DFT results

At the RPBE level, the (001) surface of TiNb4C4 in I4/m shows an adsorption energy of O by RPBE of -1.83 eV.